[GGA-PBE] silver lead tin selenide (Ag₂PbSnSe₄) [I4̄, #82], [110], [001] shear strain component = +3.38%: calculated minimum direct band gap = 1.063 eV
[GGA-PBEsol] titanium tin oxide (TiSn₃O₈) [Immm, #71]: calculated minimum direct band gap = 1.621 eV
[HSE06@PBE] ordered W₀.₇₅Mo₀.₂₅Se₂ [P6̄m2, #187], using the W₃MoS₈ cell parameters: calculated minimum direct band gap = 1.806 eV
[vdW-DF] HfZrO4 [Pc], -1.6% biaxial strain in the (001) plane: calculated minimum direct band gap = 4.136 eV
[GGA-PBE] zinc indium gallium oxide (Zn₄InGaO₇) [P6₃/mmc, #194], biaxially strained by +2.4% in the (0001) plane, cell otherwise fixed: calculated minimum direct band gap = 0.846 eV
[GGA-PBE] ordered Sn₀.₅Si₀.₅O₂ [C2, #5]: calculated minimum direct band gap = 2.910 eV
[HSE06@PBE] NaBaZrBiO₆ [F4̄3m, #216]: calculated minimum direct band gap = 3.195 eV
[HSE06@PBE] ordered Cd₀.₂Zn₀.₈O [Cm, #8]: calculated minimum direct band gap = 1.985 eV